compound; symmetry; case; functional; remark; result
the aqueous oxidation of the Si-Si bond of SiH(OH)-Si on an edge of a ten-atom cage cut from silicon and capped with H, as on a (100) face (a cluster model of silicon) by H2SO5; -; 3 further explicit waters, etchant at 1 mol/L, its parts already together, a second alternative to the lowest path found, multistep oxidation; ωB97M-V/SMD//B3LYP-D4; this method missed its lab check; Gibbs energy barrier at 25 °C (largest rise from the reactants or any minimum reached first) 109.6 kJ/mol
RhCp(CO)2 adsorbed on Rh(211) precovered with 7.3 CO per nm²; -; 1.78 nm² cell; r2SCAN+rVV10//rev-vdW-DF2; "the same calculation in rev-vdW-DF2 missed its lab check on clean surfaces; a bond is so stretched that an adsorbate may be little more than its pieces; it may split as it lands; the slab's lower magnetic state isn't used"; change in adsorption energy from the clean surface (positive if weaker) 1.27 eV
W; Im-3m; ordered alloy with Sn substituting for 1 of 16 W atoms, W15Sn cell in Pm-3m, no net charge, uniaxial-stress tension in [100], other stress components zero; r2SCAN; -; "transverse strain (perpendicular to the load and to [010], at 15% tensile strain) -4.8 %; transverse strain (perpendicular to the load and to [010], at 17.5% tensile strain) -5.7 %; transverse strain (perpendicular to the load and to [010], at 20% tensile strain) -6.8 %"
amorphous multicomponent oxide with In, Ga and Zn cations in a mole ratio of 2:3:1; -; O atom (bonded to 2 In and 2 Zn at 2.03 to 2.16 Å), pristine structure from quench run 7; r2SCAN; "such values missed their lab check; a learned potential made the glass"; "quadrupole coupling C_Q of ¹⁷O 3.07 MHz; field-gradient asymmetry η 0.85"
zinc-blende ZnS; F-43m; Ag on Zn's site next to Cl on S's site, in its lowest form at each charge; HSE06; not checked against measurements; "transition level above the valence band top at a hydrostatic volume change of -1.5% (+1/0) 0.180 eV; transition level above the valence band top at a hydrostatic volume change of +1.5% (+1/0) 0.199 eV; transition level above the valence band top at -2% biaxial strain in the (001) plane in the most favourable orientation (+1/0) 0.170 eV; transition level above the valence band top at +2% biaxial strain in the (001) plane in the most favourable orientation (+1/0) 0.170 eV; transition level above the valence band top at -1% strain under uniaxial stress along [110] in the most favourable orientation (+1/0) 0.168 eV; transition level above the valence band top at +1% strain under uniaxial stress along [110] in the most favourable orientation (+1/0) 0.195 eV"
α-cristobalite SiO2(101) with 4.9 single silanols per nm²; -; "reaction Mg-O-H* + ZnEt2 → Mg-O-ZnEt* + C2H6 (next cycle's ligand exchange; following O-H* + MgCp2 → O-Mg(C5H5)* + CpH and then O-Mg(C5H5)* + H2O → O-Mg(OH)* + CpH; the grafted Mg is bonded to two O and one OH of the surface), 1.63 nm² cell"; r2SCAN+rVV10; "other bonds change too; the starting surface has a lower form"; "zero-point correction to the activation barrier (from the adsorbed state) -0.12 eV; zero-point correction to the transition-state energy (relative to the separated reactants) -0.02 eV; zero-point correction to the reaction energy (from the separated reactants to the separated products) 0.09 eV"
AlH(CH3)2* → AlH(CH3)* + CH3* over Al3Sc(111) terminated by Al and Sc, I precoverage 5.2 nm⁻²; -; in-plane cell area 1.16 nm²; RPBE//rev-vdW-DF2; only an estimate, as no saddle converged; "reverse activation barrier from the separately adsorbed products 0.99 eV; energy of the transition state relative to the gas-phase reactant 0.86 eV"
w-AlN; -; calcium–hafnium complex (Ca_{Al}–Hf_{Al}), charge +1, spin 1/2, about C1 symmetry, nucleus: Hf with 4 N at 1.98 to 2.05 Å, part of the defect, 4.74 Å from the atom with the most spin; PBEsol on HSE06 geometries; the isotropic part lacks core polarization; "isotropic ¹⁷⁷Hf hyperfine coupling a 0.03 MHz; axial ¹⁷⁷Hf hyperfine coupling b (A∥ = a + 2b) 0.03 MHz"
C; Fd-3m; vanadium (V, which isn't a vacancy) on C's site, charge -1, spin 1, about Td symmetry; r2SCAN on HSE06 geometries; -; "net spin on all the C atoms 0.39 electrons; net spin on all the V atoms 1.61 electrons"
Ga atom dissolved interstitially in amorphous Al3O3N; -; charge q = +1, E_F − E_VBM = E_g/2, mean of the per-cell minimum-energy sites; HSE06 on r2SCAN geometries; "not checked against measurements; a learned potential made the glass"; solution energy (against a free Ga atom) -1.43 eV
4H-SiC; -; selenium substituting for carbon, 4H polytype, charge +1, spin 1/2, on the hexagonal site of C, about Cs symmetry, nucleus: Si with 4 C at 1.87 to 1.90 Å, 3.14 Å from the atom with the most spin, mean of 2 alike; HSE06; -; "net spin on the atom (in its Voronoi cell) 0.014 electrons; net s spin on the atom (in its PAW sphere) 0.002 electrons; net p spin on the atom (in its PAW sphere) 0.003 electrons; net d spin on the atom (in its PAW sphere) 0.002 electrons"
the reaction HCOOH* → CHOH* + O* on Ru(10-15) precovered with 1.8 (EtCp) per nm²; -; 1.69 nm² cell; rev-vdW-DF2; "this method missed its lab check on clean surfaces' barriers; the clean surface was searched harder than the layer; the clean surface's cell may differ in width"; energy of the transition state less that on the clean surface, both relative to the gas 0.08 eV
a-InZnO (In:Zn = 2:1); -; "O atom (bonded to 4 In; 3.98 Å from the defect) at an O vacancy (charge +2; the missing O was bonded to 3 In and 1 Zn; nearest metals Zn at 2.0 Å, In at 2.4 Å, In at 2.5 Å, In at 2.6 Å and In at 3.3 Å)"; r2SCAN; "such values missed their lab check; a learned potential made the glass"; "quadrupole coupling C_Q of ¹⁷O -1.84 MHz; field-gradient asymmetry η 0.86"
amorphous HfO2 with a surface fluorine density of 6.7 nm⁻²; -; Cl atom (bonded to Al, and to Hf of the surface) of intact adsorbed AlMe2Cl, adsorbed at an areal density of 0.84/nm²; PBEsol ΔSCF on r2SCAN+rVV10 geometries; "its lab check passed, but had no case like this; one small patch, and a learned potential made the glass; the surface is metastable, as it has a lower form"; core-level Cl 2p3/2 binding energy (from the vacuum level of the adsorbate-free surface, calibrated to one measured line) 204.65 eV
Al(CH3CH(CH2)CH3)2(dmap) adsorbed on Al/Cu-terminated θ-CuAl2(101); -; dmap: 1-dimethylamino-2-propoxide; detailed balance with unit sticking on r2SCAN+rVV10//rev-vdW-DF2; the same calculation in rev-vdW-DF2 missed its lab check on binding energies; "log10 of the desorption rate constant in s⁻¹ (200 °C) -0.3; log10 of the desorption rate constant in s⁻¹ (300 °C) 3.0; log10 of the desorption rate constant in s⁻¹ (400 °C) 5.3"
reaction CoCp(CO)2* → Co(CO)2* + (Cp)* on Si-terminated CoSi2(111) precovered with 6.1 I per nm²; -; in-plane cell area 1.49 nm²; harmonic transition-state theory on rev-vdW-DF2; "this method missed its lab check on clean surfaces' barriers; the layer rearranges into a higher form than its reference, and a lower one may exist; the search may have missed a lower arrangement of the layer; a lower path may have been missed; only an estimate, as no saddle converged; may be too fast, as any rise to the separated fragments isn't counted; DFT didn't follow the whole path"; "log10 of the forward rate constant in s⁻¹ (200 °C) -9.2; log10 of the forward rate constant in s⁻¹ (300 °C) -5.6; log10 of the forward rate constant in s⁻¹ (400 °C) -3.0; log10 of the reaction probability per collision from the gas (300 °C, if the layer doesn't block it) -18.3"